DFT results

crystal, method, remark, thermochemical threshold energy at 0 K [eV]
dissociative electron capture by gaseous SnCl2Br to give SnClBr⁻ and atomic chlorine, r2SCAN-D4//ωB97X-D3(BJ), not checked against measurements, 0.35